Calculated properties

monoclinic Yb₈Cl₁₇ (C2/c) / r2SCAN meta-GGA / states at the Fermi level: 0.92 per eV per atom
cubic VFeRuSi (F4̄3m) / r2SCAN meta-GGA / states at the Fermi level: 0.50 per eV per atom
monoclinic Ca₃Pd₇Bi₄ (C2/m) / r2SCAN meta-GGA / states at the Fermi level: 0.41 per eV per atom
Rh3Ga2Al2 (R-3m) / r2SCAN meta-GGA / states at the Fermi level: 0.49 per eV per atom